Compound, Case, Functional, Remark, Result
amorphous CaMgSi2O6, "reaction Si-O + H2O → Si-OH + H-O of one molecule with one Si-O bond, at one 1.59 Å bond picked as typical, with the attacked Si bonded to 4 O, and the leaving O to 1 Si and 2 Ca at angles of 129° and 130° to the bond", rev-vdW-DF2 on r2SCAN+rVV10 geometries, not checked against measurements; a learned potential made the glass; other bonds change too; the search is unsure in glasses with a metal, energy of the molecule beside the bond before it reacts (relative to the free gas and the empty glass) -0.65 eV
oxygen interstitial in an amorphous HfO₂ capacitor stack with TiN(111) electrodes and 5.2 additional O atoms per nm², "2.5 Å inside the electrode from interface 1, 8.6×10¹³ per cm²", r²SCAN, one site in one model; only metastable here; includes a wider rearrangement of the stack; only its sign was checked against measurements, shift of the electron barrier (positive if the effective work function rises) -0.03 eV
MgCp2 adsorbed on a free monolayer of MoS2, "coverage 0.72 per nm², intact", r2SCAN+rVV10, -, net Bader charge on the adsorbate 0.05 e; vacuum level shift on adsorption -0.24 eV
bare Cu(111), "(cyclopentadienyl)tris(dimethylamido)hafnium adsorbed on a full inhibitor layer of 1,2,4-triazole (bound by triazole → C2H2N3* + ½ H2; 5.4 per nm²), 1.48 nm² cell", rev-vdW-DF2//r2SCAN+rVV10, not checked against measurements, molecular adsorption energy (negative if bound) -1.19 eV
gas-phase dissociative ionization e⁻ + ZnCl2(PMe3) → ZnCl2⁺ + PMe3 + 2 e⁻, -, r2SCAN-D4//ωB97X-D3(BJ), not checked against measurements, thermochemical threshold energy at 0 K 12.38 eV
gas-phase reaction Si(iBu)(NMe2)3 → SiH(NMe2)3 + Me2C=CH2, -, PBE0-D3(BJ), not checked against measurements, activation enthalpy at 298 K (one step) 304.8 kJ/mol; activation entropy at 298 K and 1 bar (one step) -13 J/(mol K)
amorphous SiO₂ surface bearing 4.1 OH groups per nm², "MoCl5 adsorbed on a full inhibitor layer of benzotriazole (bound by benzotriazole + OH* → C6H4N3* + H2O; 2.1 per nm²), less one molecule per cell,, 1.45 nm² cell", r2SCAN+rVV10, one patch of a glass that a learned potential made; the reference layer relaxed to a lower form; the slab has a lower form, shortest distance from the molecule's Cl to the surface's H 2.34 Å; shortest distance from the molecule's Mo to the surface's O 2.29 Å; height of the precursor's Mo above the undisturbed layer's top heavy atom 0.0 Å; net Bader charge of the adsorbed molecule -0.08 e
CNH₂* → NH₂* + C* on the Mo/N-terminated β-Mo₂N(001) surface, -, harmonic transition-state theory on r2SCAN+rVV10//rev-vdW-DF2, the same calculation in rev-vdW-DF2 missed its lab check on barriers, "log10 of the forward rate constant in s⁻¹ (200 °C) 7.8; log10 of the forward rate constant in s⁻¹ (300 °C) 8.8; log10 of the forward rate constant in s⁻¹ (400 °C) 9.5; log10 of the backward rate constant in s⁻¹ (300 °C, per site at unit coverages) -0.2"